We ran r2SCAN meta-GGA on Sn at the Σ3 (112)[1-10] symmetric tilt grain boundary in fcc Rh (1.41 solute atoms per nm²) (remark: this method missed its lab check) and found that its minimum segregation energy over all sites, relative to the most stable bulk Rh site (negative if bound) is -0.31 eV.